First-principles data

bct tin (space group I4/mmm), (001) slab, 21.9 Å thick layer by WC => work function φ 4.00 eV; vs measured: Sn (β, tetragonal, I41/amd): work function 4.38 eV (photoelectric)